First-principles data

BEEF-vdW gives Ga_As (site 2 of 3) in La2RuNi3As4 (C222) (1 in 12) (remark: doubtful: it includes the strain energy of another functional's geometry) an energy of substitution of 0.32 eV.

PBEsol+DMFT predicts that V_Sr^{×} in LiSr4Fe3O12 (Im-3m) (40-atom cell) has a largest long-lived d-shell local moment in the paramagnetic state of 2.691 μB and a highest instantaneous on-site magnetic moment of the d electrons of 3.014 μB.

r2SCAN+D3(BJ)-ATM+SOC gives CaYIr(110) (F-43m) (7.1 Å film) (remark: doubtful: it includes the strain energy of another functional's geometry) an E_surf of 1.14 J/m².

PBEsol+DMFT predicts that Cu_Fe in LiLa2FeO6 (R-3) (1 in 4) (remark: not the ground state) has a largest long-lived d-shell local moment in the paramagnetic state of 2.838 μB and a highest instantaneous on-site magnetic moment of the d electrons of 3.105 μB.

GGA-PBEsol predicts that ZrW6B7 (P-1) (close pair) has a density of states N(E) averaged over approximately E_F ± 0.4 eV of 0.360 states/eV per atom.

GGA-PBEsol gives a film, in (0001) orientation, of V3Ru2Fe2 (about 12 Å thick (on the ordered crystal's own axes)) (remark: doubtful) a vacuum work function of 4.45 eV.

GGA-PBEsol predicts that V_Y^{×} in YLu2TaO7 (Cmcm) (44-atom cell, from the pure elements) (remark: doubtful) has an E_form of 13.48 eV.

PET-OMat-S (machine-learned potential) predicts that the (001) surface of ZrPdGe (Pnma) (7.7 Å film) has an E_surf of 1.89 J/m².

GGA-PBEsol predicts that Hf6NiSe2 (P-62m) has a calculated electronic band gap of 0.00 eV.

DFT-LDA predicts that a neutral S interstitial in CoNi5S8 (I-4m2) (28-atom cell, from the pure elements) (remark: doubtful: it includes the strain energy of another functional's geometry) has an E_form of 1.95 eV.

GGA-PBEsol gives a film, in (110) orientation, of TaNbSi (about 9 Å thick ({112} on the underlying tetragonal axes), with Zr for the outermost Ta) a mean distance to the closest neighbouring atom of 2.593 angstrom, a z_max − z_min of the atomic positions of 7.747 angstrom and a nearest-neighbour distance from a substitution site to the rest of the slab of 2.666 angstrom.

SOGGA predicts that Cu_i^{×} in Ga3PAsSb (P1) (24-atom cell, from the pure elements) (remark: doubtful) has an E_form of 1.45 eV.

r2SCAN+rVV10 gives a neutral P vacancy (site 3 of 6) in In6AlP6Sb (R3m) (42-atom cell, from the pure elements) (remark: doubtful: it includes the strain energy of another functional's geometry) an E_form of 2.46 eV.

r2SCAN meta-GGA predicts that a film, in (110) orientation, of YSi2 (about 8 Å thick) has a density of states N(E) averaged over approximately E_F ± 0.2 eV of 0.413 states/eV per atom.

HSE06 hybrid DFT gives Sn_V in TaVGe (P-62m) (1 in 9) a density of states N(E) averaged over approximately E_F ± 0.4 eV of 0.283 states/eV per atom, a spin polarization near the Fermi level of -3.74 %, a net μ_spin per cell of 9.734 μB and a maximum site-projected spin moment of 1.753 μB.

GGA-PBEsol predicts that a neutral K vacancy in K2GeF6 (P-3m1) (27-atom cell) has a net μ_spin per cell of 1 μB and a maximum site-projected spin moment of 0.062 μB.

OFR2 predicts that TaTiW4Re8 (Amm2) has a density of states N(E) averaged over approximately E_F ± 0.4 eV of 0.769 states/eV per atom.

HSE06 hybrid DFT gives a neutral Si vacancy (site 1 of 6) in Si6C5Ge (Pm) (24-atom cell) (remark: doubtful: the average over energy may be far from the value at the Fermi level itself, and can even change the other way) a density of states N(E) averaged over approximately E_F ± 0.4 eV of 0.023 states/eV per atom.

SevenNet-l3i5+D3(BJ) (machine-learned potential) gives Te2SeO7 (Pmn21) a volume per atom of 15.3 Å3/atom.

MVS predicts that La5In3O (Fmmm) (remark: doubtful: the average over energy may be far from the value at the Fermi level itself, and can even change the other way) has a density of states N(E) averaged over approximately E_F ± 0.4 eV of 0.707 states/eV per atom.

GGA-PBEsol gives V_Ga^{×} (next to 3 P) in Ga4NP2Sb (P3m1) (32-atom cell) a density of states N(E) averaged over approximately E_F ± 0.4 eV of 0.153 states/eV per atom.

DFT-LDA predicts that Ir substituting for Co (next to 3 Ga and 6 Zr) in Zr3Co2Ga4 (P-6) (1 in 6) has a density of states N(E) averaged over approximately E_F ± 0.4 eV of 0.538 states/eV per atom.

r2SCAN+rVV10 gives a 2D sheet of MnPdTe2 (R3m) (1 layer) a density of states N(E) averaged over approximately E_F ± 0.2 eV of 0.519 states/eV per atom, a spin polarization near the Fermi level of 43.27 % and a maximum site-projected spin moment of 4.134 μB.

HSE06 hybrid DFT gives ordered Ba0.5Ca0.5Te (P4/mmm) a cell length a of 4.781 angstrom, a c lattice constant of 6.756 angstrom, a volumetric mass density of 4.652 g/cm^3, a mean distance to the closest neighbouring atom of 3.378 angstrom and a mean interatomic distance between barium and its 6 nearest neighbouring atoms of 3.380 angstrom.

HSE06 hybrid DFT gives TiIrO4(010) (Pmn21) (9.1 Å film) a calculated electronic band gap of 0.00 eV.

DFT-LDA predicts that MgCoZn12 (C2/m) has a density of states N(E) averaged over approximately E_F ± 0.4 eV of 0.261 states/eV per atom.

HSE06 hybrid DFT predicts that ordered Cd0.8Hg0.2O(001) (I4/m) (9.4 Å film) has a VBM depth below vacuum of 5.45 eV.

r2SCAN meta-GGA gives the (010) surface of MgIn2 (Cm) (8.4 Å film) a vacuum work function of 3.59 eV.

PBEsol+SOC gives K2CoF6 (Fm-3m) a density of states N(E) averaged over approximately E_F ± 0.4 eV of 0.473 states/eV per atom, a maximum site-projected spin moment of 0.808 μB and a largest magnitude of the atomic orbital moment μ_L of 0.219 μB.

DFT-LDA predicts that Nb substituting for Ir in IrO2 (P42/mnm) (1 in 8) has a density of states N(E) averaged over approximately E_F ± 0.4 eV of 0.422 states/eV per atom.

DFT-LDA predicts that Hf3Au2CuAl3(10-10) (P-62m) (11.6 Å film) has a calculated electronic band gap of 0.00 eV.

r2SCAN meta-GGA gives Ta2CoAl3(10-10) (P63/mmc) (4.4 Å film) (remark: doubtful) an E_surf of 2.28 J/m².